DFT results

CH2NH2* → CH2NH* + H* on Cu(111) was studied in rev-vdW-DF2 (remark: this method missed its lab check), where its energy barrier for the surface reaction from the adsorbed initial state equals 1.15 eV.

Within rev-vdW-DF2, the cleavage of adsorbed SiCl2N(CH3)2 into adsorbed SiClN(CH3)2 and one Cl adatom on the Si-terminated (021) face of TiSi2 in the C49 structure (lattice constants ordered a < c < b) (remark: this method missed its lab check; the barrier may be too low, as DFT didn't follow the whole path) is found to have an energy barrier for the surface reaction from the adsorbed initial state of 0.10 eV.

Within RPBE//rev-vdW-DF2, the reaction MoNBr3* → MoNBr2* + Br* on Mo/N-terminated β-Mo2N(001) (remark: the barrier may be far too high, as the path may not begin at the reactant's lowest pose) is found to have an energy barrier for the surface reaction from the adsorbed initial state of 0.28 eV.

BN* → B* + N* on Co/Si-terminated CoSi(100) was studied in RPBE//rev-vdW-DF2 (remark: the saddle has no imaginary mode on a rigid slab), where its energy barrier for the surface reaction from the adsorbed initial state equals 1.83 eV.

the reaction NbH3(Cp)* → NbH3* + (Cp)* on Si-terminated NbSi2(10-12) was studied in r2SCAN+rVV10//rev-vdW-DF2 (remark: the same calculation in rev-vdW-DF2 missed its lab check; the surface itself rearranges; only an estimate, as no saddle converged), where its energy barrier for the surface reaction from the adsorbed initial state equals 3.19 eV.

the reaction SiH2* → SiH* + H* on Ni/Si-terminated NiSi(010) (axes b < a < c) was studied in r2SCAN+rVV10//rev-vdW-DF2 (remark: the same calculation in rev-vdW-DF2 missed its lab check; the saddle has no imaginary mode on a rigid slab), where its energy barrier for the surface reaction from the adsorbed initial state equals 0.18 eV.

Within r2SCAN+rVV10//rev-vdW-DF2, the reaction Pt(acac)2* → Pt(acac)* + acac* on Si-terminated PtSi(011) (axes b < a < c) (acac: acetylacetonate) (remark: the same calculation in rev-vdW-DF2 missed its lab check; DFT didn't follow the whole path) is found to have an energy barrier for the surface reaction from the adsorbed initial state of 0.18 eV and an apparent activation energy relative to the gas-phase reactant of -2.43 eV.

Within rev-vdW-DF2, the loss of one Cl atom from adsorbed AlCl3F to the Al/Rh-terminated RhAl(110) surface, leaving AlCl2F* and Cl* (remark: this method missed its lab check) is found to have an energy barrier for the surface reaction from the adsorbed initial state of 0.45 eV.

Within r2SCAN+rVV10//rev-vdW-DF2, cleavage of hydrogen from surface-bound SiH4, with SiH3 and H both staying adsorbed, on tetragonal MoSi2(112) terminated by silicon (remark: the same calculation in rev-vdW-DF2 missed its lab check) is found to have an energy barrier for the surface reaction from the adsorbed initial state of 0.39 eV and an apparent activation energy relative to the gas-phase reactant of 0.16 eV.

Within RPBE//rev-vdW-DF2, the reaction C2H6* → C2H5* + H* on Rh(211) (remark: the reactant is unbound in this method, so this means little) is found to have an energy barrier for the surface reaction from the adsorbed initial state of 0.69 eV.

Within RPBE//rev-vdW-DF2, the reaction Ru(acac)2* → Ru(CH3C(O)CC(CH3)O)(acac)* + H* on Ru/Si-terminated CsCl-type RuSi(110) (acac: acetylacetonate) is found to have an energy barrier for the surface reaction from the adsorbed initial state of 2.15 eV.

HCOOH* → CHOH* + O* on Ru(10-15) was studied in rev-vdW-DF2 (remark: this method missed its lab check), where its energy barrier for the surface reaction from the adsorbed initial state equals 0.75 eV and its apparent activation energy relative to the gas-phase reactant equals -0.56 eV.